Formula	Space group	Method	Result
ordered AlSb0.75As0.25	No. 215	PBEsol	formation energy -0.17 eV/atom
B2PN	Cm	PET-OMAD-S (machine-learned potential)	formation energy -0.38 eV/atom
HfTaSi	Ima2	MACE-MPA-0 (machine-learned potential)	bulk modulus 189 GPa
AgAl3	No. 139	PBEsol	volume 16.4 Å³/atom